Calculated properties

v2-sregTM gives a neutral Mo vacancy in Ti4MoRu3 (P4/mmm) (32-atom cell) a mean density of states in a window of roughly ±0.4 eV centred on E_F of 0.547 states/eV per atom.
r2SCAN gives Mn substituting for Ru (site 2 of 2) in Mg3RuO6 (R-3) (1 in 4) an energy of substitution of -0.9 eV.
r2SCAN predicts that V_Al^{×} in Al2C4Ta5Ti (P-3m1) (48-atom simulation cell) (remark: doubtful: the cell, or its vacuum, may be too small for this result) has a mean radial displacement of the defect's first coordination shell (positive outward) of -0.012 Å.
HSE06 predicts that Hf_Y in La2Lu2O9Y2 (P-3m1) (sublattice concentration 1/6) has an a-axis length of 3.716 Å, a lattice parameter c of 17.75 Å, a mean dopant-site bond length (CN = 7) of 2.185 Å and an atomic volume change ΔΩ/Ω_0 of -0.235 %.
LDA gives the (11-20) facet of ordered Cd0.8Hg0.2Se (R3m) (slab thickness = 4.3 Å) an E_vac − E_VBM of 5.9 eV.
r²SCAN+rVV10 predicts that the (11-20) facet of LiO3Re (R3c) (slab thickness = 5.1 Å) has a calculated E_gap of 0.0 eV.
HSE06 predicts that a neutral Ti vacancy (site 2 of 2) in HfTi2O6 (Cm) (36-atom cell, from the pure elements) (remark: doubtful: the cell isn't fully relaxed) has an energy of formation of 16.4 eV.
r2SCAN gives the (10-11) facet of AlZn4 (R-3m) (slab thickness = 9.6 Å) a ⟨d_NN⟩ of 2.600 Å, a film thickness (nucleus to nucleus) of 9.264 Å and a minimum interatomic distance of 2.538 Å.
PBEsol predicts that the (0001) facet of Co3Ge2Zn2 (R-3m) (slab thickness = 12.9 Å) has a workfunction of 4.3 eV.
PBEsol gives the (10-10) surface of ScZr2Zn6 (P6/mmm) (19.2 Å film) a surface energy σ of 1.8 J m-2.
HSE06 gives F_O in FeC6N6H8O2 (C2/m) (sublattice concentration 1/4) a calculated HOMO-LUMO energy gap ΔE_HL of 0.653 eV, a net magnetic moment of the simulation cell (spin only) of 7 μ_B and a largest single-site spin moment (m_max) of 3.634 μ_B.
PBEsol gives CoCuPt (I4mm) a B_0 of 218 GPa.